Computed values

At the r2SCAN level, the Ta_Cu + N_i defect complex in copper (Cu) (Fm-3m, no. 225) (supercell, N_sites = 108) (remark: not checked against measurements) shows a maximum binding energy among the configurations examined (attraction positive) of 1.361 eV.